Simulation summary

According to DFT-PBEsol, zircon-type scandium phosphate ((001) in-plane biaxial strain of -0.5%) has a harmonic mean of the directional hole effective masses of 2.341 m_e, an E_strain of 0.505 meV/atom and a direction-averaged in-plane stress σip (positive for tension) of -1.377 GPa.

At the GFN1-xTB (tight binding) level, SnSi5C6 [P3m1] (-3.6% biaxial strain in the (10-10) plane) shows a harmonic mean of the directional hole effective masses of 1.225 m_e, an E_strain of 43.15 meV/atom and a direction-averaged in-plane stress σip (positive for tension) of -17.22 GPa.